Q: What does r²SCAN give for MgAu2In2 (space group Pmmn)?
A: The electronic density of states at the Fermi level N(E_F) is 0.27 per eV per atom.

Q: What does r²SCAN give for Zn2Ag5Ca4 (space group P2/m, no. 10)?
A: The electronic density of states at the Fermi level N(E_F) is 0.46 per eV per atom.

Q: What does r²SCAN give for AlZn3Au4Y2 (space group P-4m2, no. 115)?
A: The electronic density of states at the Fermi level N(E_F) is 0.47 per eV per atom.

Task: estimate the r²SCAN result for HfPd2Pt (space group Cmcm).
Answer: electronic density of states at the Fermi level N(E_F) 0.25 per eV per atom

Task: estimate the r²SCAN result for Mo2Zr2C3 (space group C2/m, no. 12).
Answer: electronic density of states at the Fermi level N(E_F) 0.43 per eV per atom

Task: estimate the r²SCAN+rVV10 result for RbAgCmTe3 (space group Cmcm, no. 63).
Answer: electronic density of states at the Fermi level N(E_F) 0.55 per eV per atom

Task: estimate the r²SCAN result for Ni2SiP (space group P2_1/c, no. 14).
Answer: electronic density of states at the Fermi level N(E_F) 0.41 per eV per atom

Task: estimate the r²SCAN result for Sn2ZnCa8 (space group C2/m, no. 12).
Answer: electronic density of states at the Fermi level N(E_F) 0.40 per eV per atom

Q: What does r²SCAN give for Cu4P (space group I-42m, no. 121)?
A: The electronic density of states at the Fermi level N(E_F) is 0.19 per eV per atom.

Q: What does r²SCAN give for IrScSi (space group Pnma, no. 62)?
A: The electronic density of states at the Fermi level N(E_F) is 0.26 per eV per atom.

Q: What does r²SCAN give for Co2CrScSb2 (space group Pmn2_1, no. 31)?
A: The electronic density of states at the Fermi level N(E_F) is 0.48 per eV per atom.

Q: What does r²SCAN give for Nb2Ti4Hf (space group R-3m, no. 166)?
A: The electronic density of states at the Fermi level N(E_F) is 1.13 per eV per atom.

Task: estimate the r²SCAN result for YCu2Si2 (space group I4/mmm).
Answer: electronic density of states at the Fermi level N(E_F) 0.23 per eV per atom

Q: What does r²SCAN give for CuMgInF6 (space group P42nm)?
A: The electronic density of states at the Fermi level N(E_F) is 0.10 per eV per atom.

Q: What does r²SCAN+rVV10 give for CsEuZnSe3 (space group Cmcm)?
A: The electronic density of states at the Fermi level N(E_F) is 0.43 per eV per atom.

Task: estimate the r²SCAN result for ZnNi3Y3 (space group Cmcm, no. 63).
Answer: electronic density of states at the Fermi level N(E_F) 0.59 per eV per atom